compound, space group, theory, result
AlB3P4, Imm2, PBE+D3(BJ), volume per atom 16.9 Å³/atom
NbGa3, I4/mmm, PET-OMAD-S (machine-learned potential), lowest zone-center optical phonon frequency (negative if imaginary) 94.02 cm^-1